[BEEF-vdW] Sn3S3Se2Te (P3m1), -0.8% equibiaxial strain in (0001) (remark: doubtful: the average over energy may be far from the value at the Fermi level itself, and can even change the other way): near-Fermi-level density of states (DOS, window half-width ≈ 0.2 eV) = 0.153 states/eV per atom
[r2SCAN+D3(BJ)] Sr2N (strontium subnitride) (R-3m), keeping the Ca2N lattice (remark: without LO-TO splitting): ω_max(Γ) = 450 cm⁻¹
[DFT-r2SCAN] Au3Sn (Pmmn): formation energy per atom = 0.0 eV per atom
[rMS-RPBEl] TiMo3W2PtAl (Pm) (remark: doubtful: it includes the strain energy of another functional's geometry): formation energy per atom = -0.2 eV per atom